Computed values

O₆Pb₂TiZr (R3m, no. 160), substitutional Re on the Zr site
functional: DD-RSH-CAM
distance from the Re atom to its nearest neighbour, O (charge -1): 1.98 Å
displacement of the Re atom from the lattice site (charge -1): 0.16 Å
distance from the Re atom to its nearest neighbour, O (charge -2): 2.02 Å
displacement of the Re atom from the lattice site (charge -2): 0.13 Å

zircon-type O₄SiZr, substitutional Re on the Si site
functional: HSE06
distance from the Re atom to its nearest neighbour, O (charge -5): 1.97 Å
displacement of the Re atom from the lattice site (charge -5): 0.59 Å

rutile O₂Ti (P4₂/mnm, no. 136), substitutional Re on the Ti site
functional: DD-RSH-CAM
remark: this charge state isn't settled
distance from the Re atom to its nearest neighbour, O (charge +3): 1.83 Å
displacement of the Re atom from the lattice site (charge +3): 0.01 Å
distance from the Re atom to its nearest neighbour, O (charge +2): 1.85 Å
displacement of the Re atom from the lattice site (charge +2): 0.00 Å
distance from the Re atom to its nearest neighbour, O (charge +1): 1.91 Å
displacement of the Re atom from the lattice site (charge +1): 0.00 Å